Simulation summary

## SiO2(101) (α-cristobalite, 4.9 single silanols/nm²), band of the bend of OH bonded to Hf and Si (one mode per cell) at the reacting site after the step O-HfCl3* + H2O2 → O-HfCl2(OOH)* + HCl (earlier: HfCl4 binds at O-H and loses Cl as HCl), 1.6 nm² cell
r2SCAN+rVV10 results
remark: such values missed their lab check in r2SCAN+rVV10; the product may have lower forms
harmonic wavenumber: 1185 cm-1
harmonic wavenumber with D in place of H: 893 cm-1

## HfO2 (Pca21), C on O's site next to Y on Hf's site, charge 0, at a 4-fold site of O, C1 symmetry, local vibrational mode: the only one, mainly a stretch of O-C
r²SCAN results
remark: its lab check passed, but had no case like this
harmonic wavenumber: 893 cm-1
harmonic wavenumber (¹³C in place of ¹²C at the defect's C): 872 cm-1
harmonic wavenumber (¹⁸O in place of ¹⁶O at an O 1.46 Å from the defect's C): 875 cm-1

## β-Si3N4(0001) with surface densities of 6.0 nm⁻² for NH2 and 6.0 nm⁻² for NH, band of the twist of NH2 bonded to Hf and Si (mixed with the wag of NH2 bonded to Hf and Si; 2 modes per cell) at the reacting site before the step N-H* + N-HfCl3* → (N)2HfCl2* + HCl (earlier: HfCl4 binds at N-H and loses Cl as HCl), 1.5 nm² cell
r2SCAN+rVV10 results
remark: such values missed their lab check in r2SCAN+rVV10
harmonic wavenumber (intensity-weighted mean): 972 cm-1
harmonic wavenumber with D in place of H: 743 cm-1

## bare Mo(110), band of the bend of SiH bonded to three Mo (the higher in wavenumber of 2 such; one mode per cell) at the reacting site after the step SiH4 → SiH3* + H*, 1.1 nm² cell
rev-vdW-DF2 results
remark: such values missed their lab check in r2SCAN+rVV10; the product may have lower forms
harmonic wavenumber: 618 cm-1

## amorphous InGaZnO4 with 6.9 OH/nm², band of the wag of CH2 bonded to C and Zn (mixed with the rock of CH3 bonded to C; one mode per cell) at the reacting site before the step O-H* + O-ZnEt* → (O)2Zn* + C2H6 (earlier: ZnEt2 binds at O-H and loses Et as C2H6), 1.2 nm² cell
GGA-PBEsol results
remark: such values missed their lab check in r2SCAN+rVV10; one small patch, and a learned potential made the glass
harmonic wavenumber: 1142 cm-1

## GaN(10-10), with one F on each top Ga and one H on each top N, band of the antisymmetric Ga-N stretch of NH bonded to three Ga (11 modes per cell), 1.0 nm² cell
r2SCAN+rVV10 results
remark: less sure, as it couples to atoms that were held
harmonic wavenumber (intensity-weighted mean): 598 cm-1
harmonic wavenumber with D in place of H: 552 cm-1

## cubic BAs (F-43m), C on As's site next to interstitial H, charge 0, C3v symmetry, local vibrational mode: the 2nd highest of 9, shared by the defect's H and C, 2-fold degenerate
r²SCAN results
harmonic wavenumber: 831 cm-1
harmonic wavenumber (64-site cell, one k-point): 823 cm-1
harmonic wavenumber (¹³C in place of ¹²C at the defect's C): 823 cm-1

## cubic indium phosphide (#216), N–H complex (N_P–H_i), charge +1, C3v symmetry, local vibrational mode: the 3rd highest of 4, 2-fold degenerate
HSE06 at r2SCAN's lattice results
harmonic wavenumber (64-site cell, one k-point): 420 cm-1

## zinc-blende ZnS (#216), Al–vacancy complex (Al_Zn–V_Zn), charge -1, Cs symmetry, local vibrational mode: the 2nd highest of 5 found about its light atoms
HSE06 at r2SCAN's lattice results
remark: the defect has a further local mode, which wasn't calculated
harmonic wavenumber (64-site cell, one k-point): 421 cm-1

## bare (111)-oriented Ir, band of the symmetric N-C stretch of CH3 bonded to N (4 modes per cell) at the reacting site after the step Ti(NMe2)4 → Ti(NMe2)3* + NMe2*, 1.0 nm² cell
r2SCAN+rVV10 results
remark: such values missed their lab check in r2SCAN+rVV10; the product may have lower forms
harmonic wavenumber (intensity-weighted mean): 951 cm-1
harmonic wavenumber with D in place of H: 828 cm-1

## bare InAs(110), band of the Hf-Cl stretch of Cl bonded to Hf (the higher in wavenumber of 2 such; one mode per cell) at the reacting site after the step HfCl4 → HfCl3* + Cl*, 1.6 nm² cell
rev-vdW-DF2 results
remark: the product may have lower forms
harmonic wavenumber: 394 cm-1

## Si(100)-(2×1) with coadsorbed OH and H (one pair per dimer, all OH along one edge of the dimer row), loss peak (mostly the Si-H stretch of SiH bonded to three Si) in the infrared difference spectrum (after less before, reacting groups only, field normal to the surface, 20 cm-1 line width) of the step O-H* + O-HfCl3* → (O)2HfCl2* + HCl (earlier: HfCl4 binds at O-H and loses Cl as HCl), 1.2 nm² cell
r2SCAN+rVV10 results
remark: the product may have lower forms
harmonic wavenumber: 2186 cm-1